First-principles data

formula  space group  theory  result
Li$_2$AgZnF$_8$  Cmmm  r2SCAN meta-GGA  electrons per atom (filled shells, Ag 4d) 8.7; band centre from the Fermi level (filled shells, Ag 4d) -4.82 eV; electrons per atom (filled shells, Zn 3d) 9.9; band centre from the Fermi level (filled shells, Zn 3d) -3.68 eV; electrons per atom (filled shells, F 2p) 5.6; band centre from the Fermi level (filled shells, F 2p) -2.72 eV
TiVMo3  Cmcm  r2SCAN meta-GGA  electrons per atom (filled shells, Ti 3d) 2.9; band centre from the Fermi level (filled shells, Ti 3d) -1.49 eV; electrons per atom (filled shells, V 3d) 3.8; band centre from the Fermi level (filled shells, V 3d) -1.61 eV; electrons per atom (filled shells, Mo 4d) 5.3; band centre from the Fermi level (filled shells, Mo 4d) -2.16 eV
C12H24CuN10O8  P-1  r²SCAN+rVV10  electrons per atom (filled shells, N 2p) 3.3; band centre from the valence band top (filled shells, N 2p) -4.34 eV; electrons per atom (filled shells, H 1s) 0.5; band centre from the valence band top (filled shells, H 1s) -6.81 eV
Ca3Ag9In2  Immm  r2SCAN meta-GGA  electrons per atom (filled shells, Ag 4d) 9.9; band centre from the Fermi level (filled shells, Ag 4d) -4.93 eV; electrons per atom (filled shells, In 5s) 1.5; band centre from the Fermi level (filled shells, In 5s) -5.56 eV; electrons per atom (filled shells, In 5p) 2.8; band centre from the Fermi level (filled shells, In 5p) -2.62 eV
Hf$_5$AlPb$_2$  I4/mcm  r2SCAN meta-GGA  electrons per atom (filled shells, Hf 5d) 3.1; band centre from the Fermi level (filled shells, Hf 5d) -1.62 eV; electrons per atom (filled shells, Al 3p) 2.4; band centre from the Fermi level (filled shells, Al 3p) -2.58 eV; electrons per atom (filled shells, Pb 6s) 1.4; band centre from the Fermi level (filled shells, Pb 6s) -9.56 eV
KMgCrTe3  P21/m  r²SCAN+rVV10  electrons per atom (filled shells, K 3p) 6.0; band centre from the valence band top (filled shells, K 3p) -14.61 eV; electrons per atom (filled shells, Cr 3d) 4.8; band centre from the valence band top (filled shells, Cr 3d) -2.23 eV; electrons per atom (filled shells, Te 5s) 1.8; band centre from the valence band top (filled shells, Te 5s) -11.05 eV
La$_3$ZnN  Pm-3m  r²SCAN+rVV10  electrons per atom (filled shells, La 5d) 2.1; band centre from the Fermi level (filled shells, La 5d) -1.36 eV; electrons per atom (filled shells, La 4f) 0.2; band centre from the Fermi level (filled shells, La 4f) -1.79 eV; electrons per atom (filled shells, Zn 3d) 10; band centre from the Fermi level (filled shells, Zn 3d) -6.50 eV
NaTlThCl$_6$  P-31c  r²SCAN+rVV10  electrons per atom (filled shells, Cl 3p) 5.4; band centre from the valence band top (filled shells, Cl 3p) -1.85 eV
SmPdTl  P-62m  r2SCAN meta-GGA  electrons per atom (filled shells, Sm 5d) 2.1; band centre from the Fermi level (filled shells, Sm 5d) -2.24 eV; electrons per atom (filled shells, Pd 4d) 9.3; band centre from the Fermi level (filled shells, Pd 4d) -3.16 eV; electrons per atom (filled shells, Tl 6s) 1.3; band centre from the Fermi level (filled shells, Tl 6s) -6.94 eV
(NH$_4$)$_2$Zn$_2$P$_6$O$_{18}$·8H$_2$O  P-1  r²SCAN+rVV10  electrons per atom (filled shells, P 3p) 1.1; band centre from the valence band top (filled shells, P 3p) -5.63 eV; electrons per atom (filled shells, O 2p) 5.0; band centre from the valence band top (filled shells, O 2p) -3.11 eV
Ca$_8$Pd$_5$Au  I-4  r2SCAN meta-GGA  electrons per atom (filled shells, Pd 4d) 9.7; band centre from the Fermi level (filled shells, Pd 4d) -2.86 eV; electrons per atom (filled shells, Au 5d) 9.9; band centre from the Fermi level (filled shells, Au 5d) -4.94 eV
TlMoBr6  P-1  r²SCAN+U+rVV10  electrons per atom (filled shells, Tl 6s) 1.3; band centre from the valence band top (filled shells, Tl 6s) -5.73 eV; electrons per atom (filled shells, Tl 6p) 1.3; electrons per atom (filled shells, Mo 4d) 4.6; band centre from the valence band top (filled shells, Mo 4d) -2.62 eV; electrons per atom (filled shells, Br 4p) 5.3
SrNi$_4$P$_6$  C2/c  r2SCAN meta-GGA  electrons per atom (filled shells, Ni 3d) 8.8; band centre from the valence band top (filled shells, Ni 3d) -2.34 eV; electrons per atom (filled shells, P 3p) 3.7; band centre from the valence band top (filled shells, P 3p) -3.98 eV
Tl$_4$ThTe$_4$  C2/m  r²SCAN+rVV10  electrons per atom (filled shells, Te 5s) 1.7; band centre from the valence band top (filled shells, Te 5s) -10.39 eV; electrons per atom (filled shells, Te 5p) 4.4; band centre from the valence band top (filled shells, Te 5p) -1.76 eV
La$_3$RhGe  Pnma  r2SCAN meta-GGA  electrons per atom (filled shells, La 5d) 2.1; band centre from the Fermi level (filled shells, La 5d) -1.81 eV; electrons per atom (filled shells, La 4f) 0.2; band centre from the Fermi level (filled shells, La 4f) -1.65 eV; electrons per atom (filled shells, Rh 4d) 8.3; band centre from the Fermi level (filled shells, Rh 4d) -2.65 eV
Rh6Zn5Si  Immm  r2SCAN meta-GGA  electrons per atom (filled shells, Rh 4d) 8.7; band centre from the Fermi level (filled shells, Rh 4d) -2.30 eV; electrons per atom (filled shells, Zn 3d) 10; band centre from the Fermi level (filled shells, Zn 3d) -6.92 eV; electrons per atom (filled shells, Si 3p) 2.8; band centre from the Fermi level (filled shells, Si 3p) -4.50 eV
Mg3RhIr2In3  P-62m  r2SCAN meta-GGA  electrons per atom (filled shells, In 5p) 2.5; band centre from the Fermi level (filled shells, In 5p) -3.52 eV
Sn6NbOF15  Cc  r2SCAN meta-GGA  electrons per atom (filled shells, O 2p) 4.7; band centre from the valence band top (filled shells, O 2p) -3.01 eV; electrons per atom (filled shells, F 2p) 5.6; band centre from the valence band top (filled shells, F 2p) -4.13 eV
wurtzite GaSb  P6$_3$mc  r²SCAN+rVV10  electrons per atom (filled shells, Ga 4s) 1.1; band centre from the valence band top (filled shells, Ga 4s) -7.17 eV; electrons per atom (filled shells, Ga 4p) 2.0; electrons per atom (filled shells, Sb 5s) 1.4; band centre from the valence band top (filled shells, Sb 5s) -9.83 eV; electrons per atom (filled shells, Sb 5p) 3.4
ordered Ag$_7$In$_{0.5}$Ga$_{0.5}$  Amm2  r2SCAN meta-GGA  electrons per atom (filled shells, Ag 4d) 9.9; band centre from the Fermi level (filled shells, Ag 4d) -4.84 eV; electrons per atom (filled shells, In 5s) 1.3; band centre from the Fermi level (filled shells, In 5s) -6.06 eV; electrons per atom (filled shells, In 5p) 2.6; band centre from the Fermi level (filled shells, In 5p) -3.62 eV
WFeB  P-62m  r2SCAN meta-GGA  electrons per atom (filled shells, W 5d) 4.9; band centre from the Fermi level (filled shells, W 5d) -3.97 eV; electrons per atom (filled shells, Fe 3d) 6.8; band centre from the Fermi level (filled shells, Fe 3d) -2.95 eV; electrons per atom (filled shells, B 2p) 2.7; band centre from the Fermi level (filled shells, B 2p) -4.78 eV
SrRu4Ge6  I-42m  r2SCAN meta-GGA  electrons per atom (filled shells, Ru 4d) 7.5; band centre from the Fermi level (filled shells, Ru 4d) -2.25 eV; electrons per atom (filled shells, Ge 4s) 1.5; band centre from the Fermi level (filled shells, Ge 4s) -8.25 eV; electrons per atom (filled shells, Ge 4p) 2.6; band centre from the Fermi level (filled shells, Ge 4p) -2.83 eV
Y$_6$Ge$_2$As$_3$Se  C2/m  r2SCAN meta-GGA  electrons per atom (filled shells, Y 4d) 1.9; electrons per atom (filled shells, Ge 4s) 1.4; band centre from the Fermi level (filled shells, Ge 4s) -7.62 eV; electrons per atom (filled shells, Ge 4p) 3.2; band centre from the Fermi level (filled shells, Ge 4p) -1.11 eV; electrons per atom (filled shells, As 4s) 1.5
Na$_2$PbCuF$_6$  P2$_1$/c  r²SCAN+U  electrons per atom (filled shells, F 2p) 5.7; band centre from the valence band top (filled shells, F 2p) -3.03 eV